Calculated properties

According to r2SCAN-D4//ωB97X-D3(BJ), gaseous IrS2 (name: iridium disulfide) has a ΔEel(doublet → quartet) of 0.15 eV. At the ωB97M-V//ωB97X-D3(BJ) level, gaseous Ru(PMe3)⁻ (doublet, anion of: (trimethylphosphine)ruthenium) (remark: spin-contaminated) shows a ΔEel(doublet → quartet) of 0.20 eV.